Calculated properties

formula	case	functional	result
gaseous ZnCl(hmds)	hmds: bis(trimethylsilyl)amido	PBE0-D3(BJ)	d_Zn-Cl (central atom-ligand bond) 2.076 Å; d_Zn-N (central atom-ligand bond) 1.807 Å; q_IAO of the central Zn 1.35 e; Bader partial charge on the Zn centre 1.09 e
gas-phase ligand-exchange reaction IrCl3 + Zn(C2H5)2 → Ir(C2H5)Cl2 + Zn(C2H5)Cl	-	ωB97X-D3(BJ)	r_Zn–Cl (new bond in product 2) 2.11 Å; Mayer bond order of the new Zn-Cl bond in the second product 1.02; Hirshfeld partial charge q(Zn) in the second product 0.50 e